crystal & symmetry & theory & result \\
\hline
Cs₂KRbTe₂Se₄ & Cm & HSE06 & avg. NN distance (Te) 2.545 angstrom; avg. NN distance (Se) 2.545 angstrom \\
Li₂BaSiSTe₃ & Cm & PBEsol & avg. NN distance (Te) 2.515 angstrom \\
Ga2TeS4 & C2/m & r2SCAN+D3(BJ) & avg. NN distance (Te) 2.691 angstrom; avg. NN distance (S) 2.275 angstrom \\
Pb3ZnSTe2Se & Pm & PBEsol & avg. NN distance (Te) 2.738 angstrom; avg. NN distance (Se) 2.487 angstrom \\